orthorhombic As₅Ca₂Rb (space group Cmc2₁, orthorhombic); HSE06; theoretical smallest valence-to-conduction band separation at the same k-point: 1.19 eV; theoretical E_gap with SO coupling: 1.09 eV
Hf3TiO8 (space group I-42m); G0W0 from r2SCAN, before the exciton; theoretical G₀W₀ quasiparticle gap (excitonic effects neglected): 5.65 eV
LaAgSb2 (space group P4/nmm), (111) surface; r2SCAN+rVV10; WF: 3.91 eV
cubic Ba₂NiO₆Re (space group Fm3̄m, cubic), species: O2; r2SCAN; ΔE for O₂ release: 5.47 eV per molecule; first-stage gravimetric O₂ release capacity: 4.3 %
tetragonal AlMo₂Si₃ (space group P4mm, tetragonal); r2SCAN; net magnetic moment μ: 0.00 Bohr magnetons per atom
rhombohedral Ga₂O₆Sr₃ (space group R3, rhombohedral); HSEsol; theoretical E_gap: 4.56 eV
tetragonal AlFe₅Si₄ (space group P4/mmm, tetragonal), interstitial nickel atom; PBEsol; single-atom nickel binding energy in the host: -4.98 eV; effective volume of one added nickel atom: 21.4 Å³; change in the cell's net magnetic moment due to a single nickel interstitial: 0.00 Bohr magnetons
Sr16AgCo7Te8O48 (space group P-1); r2SCAN+U; modulus of rigidity: 53 GPa; Young's modulus: 140 GPa
cubic NbRuTa₂ (space group Fm3̄m, cubic); r2SCAN; crystal elongation from the Wulff construction: 1; ECS flatness: 1; weighted surface energy γ̄ (Wulff shape): 2.781 J/m^2; 5 nm particle formation energy: 0.069 eV per atom; ECS sphericity: 0.95
tetragonal Al₂AsCuSe₂ (space group I4̄m2, tetragonal); r2SCAN+rVV10; formation energy per atom: -0.68 eV per atom
trigonal C₈RhSc₁₅ (space group P3m1, trigonal), dilute Rh dopant; r2SCAN (remark: with the Rh on C); dopant heat of solution ΔH_sol: -1.18 eV; dissolution energy per dopant atom at saturation: 1.03 eV; dopant relaxation volume: 6.3 Å³; dopant–vacancy binding energy: -0.91 eV
hexagonal TeY (space group P6₃/mmc, hexagonal); r2SCAN+rVV10; modulus of rigidity: 34 GPa; Young's modulus: 86 GPa
rhombohedral BeS₂Zn (space group R3m, rhombohedral), silicon-on-sulfur substitution; the study of a defect (r2SCAN, against HSE06's band edges); defect formation energy E_f (EF at midgap, most favorable chemical potentials): 3.26 eV; mid-gap defect formation energy minimised over sites and allowed chemical potentials: 3.26 eV
monoclinic CGa₂Zr₆ (space group P2₁/c, monoclinic), dilute Mg dopant; r2SCAN; solution energy of Mg relative to its pure element: 0.85 eV; ΔH_sol(Mg) at saturation: 0.89 eV; change in crystal volume on incorporating a single magnesium impurity: -2.9 Å³
monoclinic Au₅Ba₈ (space group C2/m, monoclinic); r2SCAN; modulus of rigidity: 7 GPa; Young's modulus: 19 GPa
monoclinic Cd₃O₄Sr (space group C2/m, monoclinic); the study of doping limits (r2SCAN, against HSE06's band edges); p-type Fermi-level pinning energy above the valence-band maximum: 0.69 eV; upper limit of the Fermi level under n-type doping, measured down from the CBM: -1.23 eV